Calculated properties

Ni2InGeO6 in P1 by r2SCAN+U → convex hull distance ΔE_hull 76 meV per atom, density ρ 6.53 g cm⁻³
Tl3Hg2Cl7 in I4/mmm by r2SCAN+rVV10 → valence-band separation E_v1 − E_v2 0.08 eV
Y2AuGa7 in P4mm by r2SCAN → CIELAB lightness L* 84, CIELAB a* 1, CIELAB b* 2, CIELAB chroma C* 2
MnPO3F·2H2O in P-1 by r2SCAN+U+rVV10 → B_0 46 GPa
Sr2N2F in C2/c by r2SCAN → N(E_F) 0.11 per eV per atom
K6Br2Cl3F in C2/m by r2SCAN+rVV10 → valence-band separation E_v1 − E_v2 0.03 eV
ZnIn4 in I4/mmm by r2SCAN → G 4.2 GPa, Young's modulus (Y) 12.3 GPa, Poisson's ratio 0.45, density ρ 7.29 g cm⁻³, bulk modulus 44.6 GPa, universal anisotropy index A^U 1.3
Y6IrSb2 in P-62m by r2SCAN+rVV10 → J_s 0.16 T, spin polarization at E_F 18 %
ordered Cs0.5Rb0.5TlI4 in I-4 by r2SCAN+rVV10 → formation energy per atom -0.80 eV/atom
Mg2Zr2C in R-3m by r2SCAN → bare Drude plasma energy 3.29 eV, smallest principal Drude plasma energy ħω_p 2.57 eV, lowest plasmon energy ħω_pl 13.96 eV, plasmonic quality factor −ε_1/ε_2 at 633 nm 0.90, percentage of solar radiation absorbed by an opaque slab 36 %, visible light transmittance of a 10 nm film 29 %
Ti6Mn5Si in Pmmn by r2SCAN → minimum Ti–Mn interatomic distance 2.48 angstrom, minimum Ti–Si interatomic distance 2.62 angstrom
FeBe4Al in F-43m by r2SCAN → average partial charge on iron by Bader partitioning -1.73 e, average partial charge on beryllium by Bader partitioning 1.16 e, average partial charge on aluminum by Bader partitioning 1.68 e
Rb3WI2F6 in C2/m by r2SCAN+U → on-site magnetic moment m_W 0.45 μB
C12H12N2S2 in P21 by r2SCAN+rVV10 → G 4.6 GPa, Young's modulus (Y) 12.3 GPa, Poisson's ratio 0.33, density ρ 1.44 g cm⁻³, bulk modulus 10.9 GPa, universal anisotropy index A^U 1.6
K2LiBP2O8 in P21/c by r2SCAN → second-order elastic constant C11 75.9 GPa, second-order elastic constant C12 18.8 GPa, second-order elastic constant C13 41.9 GPa, second-order elastic constant C22 150 GPa, second-order elastic constant C23 39.7 GPa, second-order elastic constant C33 92.6 GPa
Sr2MnPdO6 in R-3m by r2SCAN+U → density ρ 5.80 g cm⁻³
La2AuAlTe5 in Cmc21 by r2SCAN+rVV10 → electron band mass 0.44 m_e
Ba2CuAu3Sb4 in P-4m2 by r2SCAN+rVV10 → bare Drude plasma energy 4.17 eV, smallest principal Drude plasma energy ħω_p 2.39 eV, lowest plasmon energy ħω_pl 11.45 eV, percentage of solar radiation absorbed by an opaque slab 48 %, visible light transmittance of a 10 nm film 27 %, hyperbolic window width 0.00 eV
Tm3Ni6Ga2 in Im-3m by r2SCAN → mean Bader atomic volume of thulium 16.9 Å^3, mean Bader atomic volume of nickel 13.8 Å^3, mean Bader atomic volume of gallium 16.6 Å^3
Ba2Pd6SbP in R-3m, 121Sb Mössbauer spectrum by r2SCAN → Sb isomer shift relative to InSb 2.78 mm/s, eQV_zz(Sb) 2.97 mm/s, electric field gradient V_zz at Sb -6.78 ×10²¹ V/m², Sb-site field-gradient asymmetry parameter 0.00
CuSnSbSe3 in P21/m by r2SCAN+rVV10 shifted to the HSE06 gap → refractive index along the b axis at 589 nm 5.00, refractive index at 589 nm normal to the bc plane 4.39, refractive index n_c at 589 nm 4.38
As2O3 in P42/n by r2SCAN+rVV10 → minimum As–O interatomic distance 1.79 angstrom
Ba5RhAu2O in Cmc21 by r2SCAN → n(O 2p) per atom summed over filled states 5.2, oxygen 2p band centre (filled states only, Fermi level at zero) -3.54 eV
YMg4Ni in Pmma by r2SCAN → second-order elastic constant C11 68.8 GPa, second-order elastic constant C12 50.5 GPa, second-order elastic constant C13 33.0 GPa, second-order elastic constant C22 67.2 GPa, second-order elastic constant C23 38.1 GPa, second-order elastic constant C33 92.5 GPa
C4H14Cl2N2Pd in P21/c by r2SCAN+rVV10 → hole effective mass at 17 degrees from the crystallographic c direction 27 m_e
LaAuZn2In in I-4m2 by r2SCAN → G 27.7 GPa, Young's modulus (Y) 74.7 GPa, Poisson's ratio 0.35, density ρ 9.02 g cm⁻³, bulk modulus 81.7 GPa, universal anisotropy index A^U 0.93
TbCo2Ge2 in I4/mmm by r2SCAN → n(Ge 4p) per atom summed over filled states 3.1, germanium 4p band centre (filled states only, Fermi level at zero) -3.58 eV
VP2O6 in C2/c by r2SCAN+U → mean Bader atomic volume of vanadium 10.2 Å^3, mean Bader atomic volume of phosphorus 2.8 Å^3, mean Bader atomic volume of oxygen 14.7 Å^3
Pd4SnSb12 in Im-3 by r2SCAN+rVV10 → electric field gradient V_zz at Pd -0.84 ×10²¹ V/m², Pd-site field-gradient asymmetry parameter 0.00, magnitude of the Pd quadrupole coupling constant 13.5 MHz, highest nuclear quadrupole resonance frequency of palladium 4.04 MHz, electric field gradient V_zz at Sn 0.00 ×10²¹ V/m², electric field gradient V_zz at Sb -7.65 ×10²¹ V/m²
NbFeB in P-62m by r2SCAN → formation energy per atom -0.51 eV/atom
C7H11LaN10O6 in I212121 by r2SCAN+rVV10 → electron band mass 15.00 m_e
KMnVTe3 in P21/m by r2SCAN+rVV10 → minimum Mn–Te interatomic distance 2.63 angstrom, minimum V–Te interatomic distance 2.65 angstrom, minimum K–Te interatomic distance 3.50 angstrom